Computed values

r²SCAN predicts that the (131) surface plane of La5Ge6 [Cmmm] has an electron work function of 3.28 eV.
r²SCAN gives the (130) surface plane of GaNb4C2 [Cmcm] an electron work function of 4.27 eV.
r²SCAN predicts that the (001) surface plane of L10 PtCr has an electron work function of 4.53 eV.
r²SCAN predicts that the (101) surface of TiTaSi [Fmmm] has an electron work function of 3.89 eV.
r²SCAN gives the (131) surface of NiCuAl [Cmcm] (no spin) an electron work function of 4.88 eV.
r²SCAN+rVV10 predicts that the (120) surface plane of NbZr4Te4 [I4/m] has an electron work function of 3.52 eV.
r²SCAN gives the (01-12) surface plane of L11 AgPd an electron work function of 4.81 eV.
r²SCAN gives the (101) surface plane of Ru3Si [P4/mmm] an electron work function of 4.82 eV.
r²SCAN gives the (210) surface plane of InLa2Ge2 [P4/mbm] an electron work function of 3.61 eV.
r²SCAN predicts that the (103) surface plane of Os2ThGe2 [I4/mmm] has an electron work function of 4.42 eV.
r²SCAN gives the (001) surface plane of Zr4HfN5 [I4/m] an electron work function of 2.15 eV.
r²SCAN gives the (31-2) surface plane of V3Ta2C4 [C2/m] an electron work function of 3.95 eV.